Calculations on CsGaSe2-mC16 (space group C2/c) with HSEsol yield a volume of 34 Å3/atom.

Calculations on TeS2 (space group C2) with r2SCAN+D4 yield a volume of 28 Å3/atom.

Calculations on MgB6H5 (space group Imma) with HSE06 yield a computed energy gap of 3.9 eV.

Calculations on a (21-1) slab of sodium cadmium oxide Na4CdO3 (space group P2_1/c) with r2SCAN+rVV10 yield a surface formation energy of 0.6 J m⁻².

Calculations on Nb2Fe (space group Cmcm) with r2SCAN yield a G-modulus of 45 GPa and a Young modulus of 123 GPa.

With r2SCAN+rVV10, we obtain for Pt2Se (space group P-4m2) a volume of 20 Å3/atom.

With r2SCAN, we obtain for the potassium manganese copper arsenide KMn3CuAs3 (space group P4/nmm) a computed energy gap of 0.0 eV.

With r2SCAN+rVV10, we obtain for Bi2PrO4Cl (space group P4/mmm) a G-modulus of 37 GPa and a Young modulus of 96 GPa.

Calculations on the barium yttrium nickel oxide BaYNiO4 (space group Pnma) with HSE06 (remark: the magnetic order is undecided) yield a total magnetic moment per atom of 0.1 μB per atom.

With r2SCAN, we obtain for Ti2VAl intermetallic (space group Fm-3m) a largest atomic magnetic moment of 1.95 μ_B, a μ_0M_s of 0.32 T, a modulus of the electron spin polarization P(EF) of 30 % and an energy of the lowest non-ferromagnetic order relative to the ferromagnetic state of 146 meV per magnetic atom.

Calculations on the lithium aluminum oxide LiAl2O4 (space group Fd-3m) with r2SCAN yield a density of 3.20 g/cm³, a ΔE vs. competing phases of 216 meV per atom, a cohesive energy Ec of 5.55 eV atom⁻¹ and a density of states at the Fermi energy of 0.17 per eV per atom.

Calculations on the strontium zinc molybdenum nitride SrZn2MoN4 (space group Pnma) with r2SCAN yield a formation enthalpy of -0.6 eV atom⁻¹.

Calculations on Mn2FeRu intermetallic (space group P4/mmm) with r2SCAN yield a formation enthalpy of 0.0 eV atom⁻¹.

Calculations on the vanadium nitride V4N5 (space group I4/m) with r2SCAN yield a computed energy gap of 0.0 eV.

Calculations on La5Ru2Bi intermetallic (space group I4/mcm) with r2SCAN+DMFT at 600 K with a fixed double counting yield a relative DMFT spectral weight of the magnetic ions at the poorer gap edge (taken as 0 for no gap or a gap set by a wide band) of 0.00 %.

Calculations on Mn2FeIr (space group P4/mmm) with r2SCAN yield a G-modulus of 88 GPa and a Young modulus of 223 GPa.

With r2SCAN+U, we obtain for the vanadium oxide V3O4 (space group I4_1/amd) a density of 4.77 g/cm³ and a ΔE vs. competing phases of -2 meV per atom.

Calculations on the calcium rhodium silicide Ca2RhSi (space group P2_1/c) with r2SCAN yield a formation enthalpy of -0.7 eV atom⁻¹.

Calculations on TiV4W3 (space group P-4m2) with r2SCAN yield a largest atomic magnetic moment of 0.99 μ_B, a μ_0M_s of 0.26 T and a modulus of the electron spin polarization P(EF) of 35 %.

With r2SCAN+U, we obtain for Ni4FeO5 (space group I4/m) a formation enthalpy of -1.3 eV atom⁻¹.

Calculations on SnBa2GeO6 (space group R-3m) with r2SCAN yield a formation enthalpy of -2.4 eV atom⁻¹.

Calculations on the mercury beryllium telluride HgBeTe2 (space group I-42d) with r2SCAN+rVV10 yield a volume of 28 Å3/atom.

With r2SCAN+U, we obtain for Ba4Mo2TcO12 (space group R-3m) a largest atomic magnetic moment of 1.60 μ_B, a μ_0M_s of 0.00 T and an energy of the lowest non-ferromagnetic order relative to the ferromagnetic state of -8 meV per magnetic atom.

Calculations on the barium tungsten fluoride BaWF8 (space group Pmmn) with r2SCAN yield a computed minimum vertical gap between the valence and conduction bands of 3.90 eV.

With r2SCAN, we obtain for the gallium aluminum arsenide Ga4AlAs5 (space group I-4m2) a G-modulus of 47 GPa and a Young modulus of 117 GPa.

With r2SCAN+rVV10, we obtain for K2AgHgAsSe (space group P-3m1) a density of 5.41 g/cm³, a ΔE vs. competing phases of 43 meV per atom, a cohesive energy Ec of 2.55 eV atom⁻¹ and a density of states at the Fermi energy of 0.02 per eV per atom.

Calculations on Co4Eu2GeP3 (space group P4mm) with r2SCAN yield a computed energy gap of 0.0 eV.

Calculations on Ba5Pb2Te4 (space group R-3m) with r2SCAN yield a density of 5.75 g/cm³, a ΔE vs. competing phases of 5 meV per atom, a cohesive energy Ec of 3.97 eV atom⁻¹ and a density of states at the Fermi energy of 0.04 per eV per atom.

Calculations on the magnesium cobalt carbide Mg2Co6C (space group Fm-3m) with PBEsol yield a compression modulus of 192 GPa.

With r2SCAN+rVV10, we obtain for Rb10MnGa9O24H4 (space group P1) a formation enthalpy of -1.9 eV atom⁻¹.

Calculations on the chromium niobium oxide Cr2NbO6 (space group P-42_1m) with r2SCAN+U yield a density of 5.19 g/cm³ and a density of states at the Fermi energy of 0.072 per eV per atom.

With r2SCAN, we obtain for the strontium bismuth ruthenium oxide Sr2Bi3RuO12 (space group P-1) a G-modulus of 60 GPa and a Young modulus of 153 GPa.